When the etch step (*Si)3SiBr + HF(g) → (*Si)3SiF + HBr(g) (HF replacing Br) on bromine-terminated silicon (111) with one Si-Br bond per top-layer atom (lateral cell size: 1.15 nm²) is calculated with transition-state theory on r²SCAN+rVV10 (remark: this method missed its lab check on barriers; a higher saddle may lie on the way), the log10 reaction rate (s⁻¹ per free site, from gas, 1 Torr, 25 °C) is -21.4, the log10 reaction rate (s⁻¹ per free site, from gas, 1 Torr, 250 °C) is -11.2, the log10 reaction rate (s⁻¹ per free site, from gas, 1 Torr, 600 °C) is -5.6, the log10(k/s⁻¹) for barrier crossing from the adsorbed state at 25 °C is -16.1 and the log10(k/s⁻¹) for barrier crossing from the adsorbed state at 250 °C is -4.6.

We ran transition-state theory on RPBE//r²SCAN+rVV10 on the reaction SiH4(g) → SiH3* + H* (dissociative adsorption; SiH3 goes to the N atom and H to the Al atom) at two bonded surface atoms (bare Al and bare N) on clean (10-10)-oriented AlN surface (1.23 nm² simulation cell) (remark: r2SCAN+rVV10 missed its lab check on barriers) and found that its base-10 logarithm of the per-site rate (s⁻¹, per free site) of barrier crossing from the gas at 1 Torr and 1100 °C is 2.3, its base-10 logarithm of the per-site rate (s⁻¹, per free site) of barrier crossing from the gas at 1 Torr and 1350 °C is 2.4 and its base-10 logarithm of the per-site rate (s⁻¹, per free site) of barrier crossing from the gas at 1 Torr and 1600 °C is 2.5.

We ran transition-state theory on ωB97M-V//r²SCAN+rVV10 with a CCSD(T) cluster correction on the etch step (*O)SiF3 + CF2(g) → SiF3-CF2-*O (CF2 inserting into the Si-O back bond; once the site has reacted with 1 HF) on OH-terminated α-quartz SiO2(0001) (9.7 geminal silanols/nm²) (in-plane supercell area: 1.44 nm2) (remark: r2SCAN+rVV10 missed its lab check on barriers; a higher saddle may lie on the way) and found that its log10 of the rate per empty site in s⁻¹ for gas-phase reactant at 1 Torr crossing the barrier at 25 °C is -25.9, its log10 of the rate per empty site in s⁻¹ for gas-phase reactant at 1 Torr crossing the barrier at 250 °C is -15.1, its log10 of the rate per empty site in s⁻¹ for gas-phase reactant at 1 Torr crossing the barrier at 600 °C is -9.2, its log10(k/s⁻¹) from the adsorbed state at 25 °C is -20.4, its log10(k/s⁻¹) from the adsorbed state at 250 °C is -7.6 and its log10(k/s⁻¹) from the adsorbed state at 600 °C is -0.9.

We ran transition-state theory on r²SCAN+rVV10 on the reaction Si-H* + GaMe3 → Si-GaMe2* + CH4 (ligand exchange on a hydrogen-ended surface) on Si0.5Ge0.5(100)-(2×1) slab whose dimer atoms each carry one H (1.22 nm² simulation cell) (remark: not checked against measurements; one random arrangement of the alloy) and found that its base-10 logarithm of the per-site rate (s⁻¹, per free site) of barrier crossing from the gas at 1 Torr and 100 °C is -8.3, its base-10 logarithm of the per-site rate (s⁻¹, per free site) of barrier crossing from the gas at 1 Torr and 200 °C is -6.5, its base-10 logarithm of the per-site rate (s⁻¹, per free site) of barrier crossing from the gas at 1 Torr and 300 °C is -5.4, its base-10 logarithm of the per-site rate (s⁻¹, per free site) of barrier crossing from the gas at 1 Torr and 400 °C is -4.5, its log10(k/s⁻¹) from the adsorbed state at 100 °C is -1.7 and its log10(k/s⁻¹) from the adsorbed state at 200 °C is 1.2.

When the ligand transfer F* + Si(CH3)4 → CH3* + SiF(CH3)3, which hands CH3 to a top La atom (originally bonded to 9 F) on LaF3 (0001) (in-plane supercell area: 1.33 nm2) is calculated with transition-state theory on rev-vdW-DF2//r²SCAN+rVV10 (remark: r2SCAN+rVV10 missed its lab check on barriers), the log10 of the rate per empty site in s⁻¹ for gas-phase reactant at 1 Torr crossing the barrier at 150 °C is -21.0, the log10 of the rate per empty site in s⁻¹ for gas-phase reactant at 1 Torr crossing the barrier at 250 °C is -16.8, the log10 of the rate per empty site in s⁻¹ for gas-phase reactant at 1 Torr crossing the barrier at 350 °C is -14.0, the log10(k/s⁻¹) from the adsorbed state at 150 °C is -13.1, the log10(k/s⁻¹) from the adsorbed state at 250 °C is -8.3 and the log10(k/s⁻¹) from the adsorbed state at 350 °C is -5.1.

When the reaction SnH4(g) + H* → SnH3* + H2(g) (exchange with a surface group; the two bonds swap partners) at a surface Ge atom on H-covered Ge(111) (1.25 nm² simulation cell) is calculated with transition-state theory on HSE06-D3(BJ)//r²SCAN+rVV10 with a ωB97M-V cluster correction (remark: not checked against measurements), the base-10 logarithm of the per-site rate (s⁻¹, per free site) of barrier crossing from the gas at 1 Torr and 300 °C is -13.8, the base-10 logarithm of the per-site rate (s⁻¹, per free site) of barrier crossing from the gas at 1 Torr and 400 °C is -11.2, the base-10 logarithm of the per-site rate (s⁻¹, per free site) of barrier crossing from the gas at 1 Torr and 500 °C is -9.3, the log10(k/s⁻¹) from the adsorbed state at 300 °C is -6.3, the log10(k/s⁻¹) from the adsorbed state at 400 °C is -3.5 and the log10(k/s⁻¹) from the adsorbed state at 500 °C is -1.4.

We ran transition-state theory on RPBE//r²SCAN+rVV10 on the reaction N-H* + SiHCl3 → N-SiHCl2* + HCl (first ligand exchange) on β-Si3N4(0001) bearing 6.0 NH2 groups and 6.0 NH groups per nm² (1.50 nm² simulation cell) (remark: r2SCAN+rVV10 missed its lab check on barriers; a lower path may exist) and found that its base-10 logarithm of the per-site rate (s⁻¹, per free site) of barrier crossing from the gas at 1 Torr and 100 °C is -9.4, its base-10 logarithm of the per-site rate (s⁻¹, per free site) of barrier crossing from the gas at 1 Torr and 200 °C is -7.3, its base-10 logarithm of the per-site rate (s⁻¹, per free site) of barrier crossing from the gas at 1 Torr and 300 °C is -5.9 and its base-10 logarithm of the per-site rate (s⁻¹, per free site) of barrier crossing from the gas at 1 Torr and 400 °C is -4.9.

We ran transition-state theory on HSE06-D3(BJ)//r²SCAN+rVV10 on the reaction (O)2Zr(C5H5)(NMe2)* + H2O → (O)2Zr(C5H5)(OH)* + HNMe2 (co-reactant's ligand exchange; following O-H* + ZrCp(NMe2)3 → O-Zr(C5H5)(NMe2)2* + HNMe2 and then O-H* + O-Zr(C5H5)(NMe2)2* → (O)2Zr(C5H5)(NMe2)* + HNMe2; the grafted Zr is bonded to three O of the surface) on hydroxylated m-ZrO2(-111) (4.5 bridging OH nm⁻²) (1.33 nm² simulation cell) (remark: r2SCAN+rVV10 missed its lab check on barriers) and found that its base-10 logarithm of the per-site rate (s⁻¹, per free site) of barrier crossing from the gas at 1 Torr and 300 °C is 4.7, its base-10 logarithm of the per-site rate (s⁻¹, per free site) of barrier crossing from the gas at 1 Torr and 400 °C is 4.4, its log10(k/s⁻¹) from the adsorbed state at 100 °C is 2.0, its log10(k/s⁻¹) from the adsorbed state at 200 °C is 4.4, its log10(k/s⁻¹) from the adsorbed state at 300 °C is 6.0 and its log10(k/s⁻¹) from the adsorbed state at 400 °C is 7.1.

We ran transition-state theory on ωB97M-V//r²SCAN+rVV10 on the reaction NH3(g) + CH3* → NH2* + CH4(g) (exchange with a surface group; the molecule's H atom bonds to the surface group's C atom, and the rest of the molecule stays on the surface) at a surface Ga atom on otherwise clean GaN(10-10) under −3.0% in-plane strain (neighbouring N site occupied by H, cell area 1.24 nm²) (remark: not checked against measurements) and found that its base-10 logarithm of the per-site rate (s⁻¹, per free site) of barrier crossing from the gas at 1 Torr and 700 °C is 2.0, its base-10 logarithm of the per-site rate (s⁻¹, per free site) of barrier crossing from the gas at 1 Torr and 900 °C is 2.0, its base-10 logarithm of the per-site rate (s⁻¹, per free site) of barrier crossing from the gas at 1 Torr and 1100 °C is 2.1, its log10(k/s⁻¹) from the adsorbed state at 700 °C is 4.6, its log10(k/s⁻¹) from the adsorbed state at 900 °C is 6.1 and its log10(k/s⁻¹) from the adsorbed state at 1100 °C is 7.2.

When the reaction Ga(CH3)3(g) → Ga(CH3)2* + CH3* (dissociative adsorption; Ga(CH3)2 goes to the P atom and CH3 to the In atom) at two bonded surface atoms (bare In and bare P) on adsorbate-free InP(110) (computational cell spanning 1.47 nm^2) is calculated with transition-state theory on RPBE//r²SCAN+rVV10 (remark: r2SCAN+rVV10 missed its lab check on barriers), the log10 reaction rate (s⁻¹ per free site, from the gas, 1 Torr, 400 °C) is -2.7, the log10 reaction rate (s⁻¹ per free site, from the gas, 1 Torr, 550 °C) is -2.1 and the log10 reaction rate (s⁻¹ per free site, from the gas, 1 Torr, 700 °C) is -1.7.

When the reaction SiH3Cl(g) → SiH3* + Cl* (dissociative adsorption) at two neighbouring top atoms (bare Si and bare Si) on 4H-SiC(0001), otherwise H-terminated (0.98 nm² simulation cell) is calculated with transition-state theory on RPBE//r²SCAN+rVV10 (remark: r2SCAN+rVV10 missed its lab check on barriers; a spin crossing wasn't calculated; its electronic state is in doubt), the base-10 logarithm of the per-site rate (s⁻¹, per free site) of barrier crossing from the gas at 1 Torr and 1100 °C is 1.3, the base-10 logarithm of the per-site rate (s⁻¹, per free site) of barrier crossing from the gas at 1 Torr and 1350 °C is 1.7 and the base-10 logarithm of the per-site rate (s⁻¹, per free site) of barrier crossing from the gas at 1 Torr and 1600 °C is 2.0.

When the reaction SiH4(g) + Cl* → H* + SiH3Cl(g) (exchange with a surface group; the two bonds swap partners) at a surface Si atom on Cl-covered Si(001)-2×1, with one P atom just under the site (2.36 nm² simulation cell) is calculated with transition-state theory on HSE06-D3(BJ)//r²SCAN+rVV10 (remark: not checked against measurements; its electronic state is in doubt), the base-10 logarithm of the per-site rate (s⁻¹, per free site) of barrier crossing from the gas at 1 Torr and 400 °C is -7.9, the base-10 logarithm of the per-site rate (s⁻¹, per free site) of barrier crossing from the gas at 1 Torr and 600 °C is -5.3, the base-10 logarithm of the per-site rate (s⁻¹, per free site) of barrier crossing from the gas at 1 Torr and 800 °C is -3.7 and the base-10 logarithm of the per-site rate (s⁻¹, per free site) of barrier crossing from the gas at 1 Torr and 1000 °C is -2.5.

When the ligand transfer F* + SiCl2(CH3)2 → Cl* + SiFCl(CH3)2, which hands Cl to a top Sc atom (originally bonded to 5 F) on ScF3(100) at its fivefold site (in-plane supercell area: 1.62 nm2) is calculated with transition-state theory on rev-vdW-DF2//r²SCAN+rVV10 (remark: r2SCAN+rVV10 missed its lab check on barriers), the log10 of the rate per empty site in s⁻¹ for gas-phase reactant at 1 Torr crossing the barrier at 150 °C is -1.2, the log10 of the rate per empty site in s⁻¹ for gas-phase reactant at 1 Torr crossing the barrier at 250 °C is -1.2, the log10 of the rate per empty site in s⁻¹ for gas-phase reactant at 1 Torr crossing the barrier at 350 °C is -1.2, the log10(k/s⁻¹) from the adsorbed state at 150 °C is 2.5, the log10(k/s⁻¹) from the adsorbed state at 250 °C is 4.2 and the log10(k/s⁻¹) from the adsorbed state at 350 °C is 5.2.

We ran transition-state theory on rev-vdW-DF2//r²SCAN+rVV10 on the etch step CH3F(g) → CH3 (on 1 O) + F (on 2 Hf) (CH3F breaking its C-F bond) on clean monoclinic HfO2(001) surface (in-plane supercell area: 1.06 nm2) (remark: not checked against measurements; the surface is metastable, as it has a lower form) and found that its log10 of the rate per empty site in s⁻¹ for gas-phase reactant at 1 Torr crossing the barrier at 250 °C is -2.5, its log10 of the rate per empty site in s⁻¹ for gas-phase reactant at 1 Torr crossing the barrier at 600 °C is -0.6, its log10(k/s⁻¹) from the adsorbed state at 25 °C is -6.0, its log10(k/s⁻¹) from the adsorbed state at 250 °C is 1.9 and its log10(k/s⁻¹) from the adsorbed state at 600 °C is 6.1.

We ran transition-state theory on r²SCAN+rVV10 on the etch step CHF3(g) → CHF2 (on 1 O) + F (on 1 Ga) (CHF3 breaking its C-F bond) on bare amorphous InGaZnO4 (1.16 nm² cell) (remark: not checked against measurements; a lower path may exist; one patch of a glass that a learned potential made) and found that its log10 of the rate per empty site in s⁻¹ for gas-phase reactant at 1 Torr crossing the barrier at 250 °C is -9.1, its log10 of the rate per empty site in s⁻¹ for gas-phase reactant at 1 Torr crossing the barrier at 600 °C is -4.3, its log10(k/s⁻¹) from the adsorbed state at 25 °C is -18.9, its log10(k/s⁻¹) from the adsorbed state at 250 °C is -5.2 and its log10(k/s⁻¹) from the adsorbed state at 600 °C is 2.1.

When the etch step (*NH)(*O)SiF2 + HCl(g) → (*O)SiClF2···*NH2 (HCl adding across the Si-N back bond; once the site has reacted with 1 HF) on amorphous Si2N2O with 1.7 NH2, 3.4 OH and 3.4 NH per nm² (at the Si that starts bonded to F at 1.58, F at 1.60, O at 1.62 and N at 1.68 Å, 1.18 nm² cell) is calculated with transition-state theory on RPBE//r²SCAN+rVV10 (remark: r2SCAN+rVV10 missed its lab check on barriers; a higher saddle may lie on the way; a lower path may exist; its edge-sharing tetrahedra may be unusually reactive; one patch of a glass that a learned potential made; one site of one small amorphous model; other bonds change too; the saddle covers only a later part of the step; the surface is metastable, as it has a lower form), the log10 reaction rate (s⁻¹ per free site, from gas, 1 Torr, 25 °C) is -7.6, the log10 reaction rate (s⁻¹ per free site, from gas, 1 Torr, 250 °C) is -3.5, the log10 reaction rate (s⁻¹ per free site, from gas, 1 Torr, 600 °C) is -1.3 and the log10(k/s⁻¹) for barrier crossing from the start of the reaction path at 25 °C is 0.4.

When the reaction AsH3(g) → AsH2* + H* (dissociative adsorption; AsH2 goes to the Ga atom and H to the As atom) at two bonded surface atoms (bare Ga and bare As) on clean (110)-oriented GaAs surface (1.35 nm² simulation cell) is calculated with transition-state theory on HSE06-D3(BJ)//r²SCAN+rVV10 (remark: r2SCAN+rVV10 missed its lab check on barriers), the base-10 logarithm of the per-site rate (s⁻¹, per free site) of barrier crossing from the gas at 1 Torr and 400 °C is -0.6, the base-10 logarithm of the per-site rate (s⁻¹, per free site) of barrier crossing from the gas at 1 Torr and 550 °C is 0.0, the base-10 logarithm of the per-site rate (s⁻¹, per free site) of barrier crossing from the gas at 1 Torr and 700 °C is 0.5, the log10(k/s⁻¹) from the adsorbed state at 400 °C is 3.7, the log10(k/s⁻¹) from the adsorbed state at 550 °C is 5.3 and the log10(k/s⁻¹) from the adsorbed state at 700 °C is 6.4.

We ran transition-state theory on rev-vdW-DF2//r²SCAN+rVV10 on the etch step CHF3(g) → CHF2 (on 1 Au) + F (on 2 Au) (CHF3 breaking its C-F bond) on Au (111) surface, no adsorbates (in-plane supercell area: 1.16 nm2) (remark: not checked against measurements; a structure isn't fully relaxed) and found that its log10 of the rate per empty site in s⁻¹ for gas-phase reactant at 1 Torr crossing the barrier at 25 °C is -37.4, its log10 of the rate per empty site in s⁻¹ for gas-phase reactant at 1 Torr crossing the barrier at 250 °C is -20.0, its log10 of the rate per empty site in s⁻¹ for gas-phase reactant at 1 Torr crossing the barrier at 600 °C is -10.5, its log10(k/s⁻¹) from the adsorbed state at 25 °C is -29.3 and its log10(k/s⁻¹) from the adsorbed state at 250 °C is -11.3.